DFT results

Formula, Space group, Case, Functional, Result
Au2S3, Fdd2, temperature: 300, "PET-MAD, anharmonic (SCPH), on a structure that the potential relaxed and DFT didn't", "lowest static frequency in the superlattice at 300 K by SCPH in a learned potential 3 cm⁻¹; static frequency of the softest mode that doubles the cell at 300 K by SCPH in a learned potential 3 cm⁻¹; anharmonicity σ, with zero-point motion, at 300 K by SCPH in a learned potential 0.33; vibrational free energy at 300 K by SCPH in a learned potential -39.6 meV per atom; anharmonicity σ, without zero-point motion, at 300 K by SCPH in a learned potential 0.33"
cubic LuN, "Fm-3m, #225", temperature: 300, "PET-MAD, anharmonic (SCPH), on a structure that the potential relaxed and DFT didn't", "lowest static frequency in the superlattice at 300 K by SCPH in a learned potential 70 cm⁻¹; static frequency of the softest mode that doubles the cell at 300 K by SCPH in a learned potential 105 cm⁻¹; static frequency of the lowest optical mode at Γ, if it's polar, at 300 K by SCPH in a learned potential 320 cm⁻¹; anharmonicity σ, with zero-point motion, at 300 K by SCPH in a learned potential 0.15; vibrational free energy at 300 K by SCPH in a learned potential 21.6 meV per atom; temperature from which it is stable by SCPH in a learned potential 0.0 K"
orthorhombic Ag3PSe4, "Pmn21, #31", temperature: 300, "PET-MAD, anharmonic (SCPH), on a structure that the potential relaxed and DFT didn't", "lowest static frequency in the superlattice at 300 K by SCPH in a learned potential 19 cm⁻¹; static frequency of the softest mode that doubles the cell at 300 K by SCPH in a learned potential 19 cm⁻¹; anharmonicity σ, with zero-point motion, at 300 K by SCPH in a learned potential 0.32; vibrational free energy at 300 K by SCPH in a learned potential -51.2 meV per atom; temperature from which it is stable by SCPH in a learned potential 0.0 K; anharmonicity σ, without zero-point motion, at 300 K by SCPH in a learned potential 0.33"